Calculated properties

Compound  Symmetry  Functional  Result
scheelite-type NaTcO4  I41/a  r2SCAN shifted to the HSE06 gap  no(589 nm) 2.14; refractive index at 589 nm for light polarized along c 2.12
MgNa₂NpS₄  P2/m, no. 10  r2SCAN shifted to the HSE06 gap  n (λ = 589 nm, E at 35° to c) 2.19; refractive index n along [010] at λ = 589 nm 2.34; refractive index n at 17° from [100] (λ = 589 nm) 2.40